Calculated properties

r2SCAN meta-GGA run on (10-11) hexagonal Ti surface (P6/mmm, No. 191), d_slab = 20.5 Å finished: mean distance to the nearest neighbour = 2.677 Å, distance between the film's outermost nuclei = 19.16 Å, shortest distance between two atoms = 2.628 Å
r²SCAN+rVV10 run on monoclinic Cs2NiP2S6 (P21/c, No. 14) finished: theoretical widest gap near the Fermi level = 1.504 eV, theoretical gap between filled and empty levels = 1.504 eV
SG4 run on monoclinic ordered LaCuAl1.5Ga1.5 (C2, No. 5) finished: volume = 18.8 Å³/atom
GGA-PBEsol run on (010) monoclinic U2SbAsSe2 surface (P21/m, No. 11), d_slab = 6.0 Å finished: mean distance to the nearest neighbour = 2.806 Å, distance between the film's outermost nuclei = 4.303 Å, shortest distance between two atoms = 2.738 Å
r2SCAN meta-GGA run on cubic Nb6RhAu (Pm-3, No. 200), substitutional Cd on the Au site (Cd_Au), 1 of 4 replaced finished: lattice constant a = 5.189 Å, mean distance from the doped site to its 12 nearest neighbours = 2.922 Å, change in volume per atom = 0.379 %
GGA-PBEsol run on rhombohedral TaRuCuPt3 (R3m, No. 160) finished: density of states within about 0.4 eV of the Fermi level = 0.912 states/eV per atom
r2SCAN meta-GGA run on hexagonal Ca2Au3Zn6 (P-62m, No. 189) (remark: doubtful) finished: density of states within about 0.4 eV of the Fermi level = 0.360 states/eV per atom
r²SCAN+D3(BJ) run on monoclinic Hf3PtS8 (P2/m, No. 10), freestanding sheet, 1 layer thick finished: ionization potential = 6.52 eV